Computed values

| compound | symmetry | system | functional | remark | ⁷⁵As nuclear quadrupole coupling constant [MHz] | net unpaired spin inside the atomic Voronoi polyhedron [electrons] |
|---|---|---|---|---|---|---|
| gallium arsenide (GaAs) | - | vanadium substituting for Ga, charge -1, spin 3/2, about C3v symmetry, nucleus: As with 4 Ga at 2.44 to 2.45 Å, 6.08 Å from the atom with the most spin, mean of 3 alike | DD-PBE0 on HSE06 geometries | - | -6.73 | 0.001 |
| 4H-silicon carbide | - | complex formed by As substituting for Si and Mg substituting for Si, 4H polytype, charge +1, spin 1, on the hexagonal site of Si and the quasi-cubic site of Si, about Cs symmetry, nucleus: As with 4 C at 1.87 to 1.94 Å, part of the defect, 5.0 Å from the atom with the most spin | PBEsol on HSE06 geometries | - | -32.2 | 0.002 |
| low quartz (silica) | - | complex formed by As substituting for Si and Hf substituting for Si, charge 0, spin 1/2, about C1 symmetry, nucleus: As with 4 O at 1.72 to 1.86 Å, part of the defect and with the most spin | r²SCAN on HSE06 geometries | this charge is never the stable one | -105 | 0.424 |
| rutile GeO2 | P42/mnm | As on Ge's site next to Si on Ge's site, charge 0, spin 1/2, about C2v symmetry, nucleus: As with 6 O at 1.94 to 1.95 Å, part of the defect and with the most spin | DD-PBE0 on HSE06 geometries | this charge is never the stable one | -25.6 | 0.284 |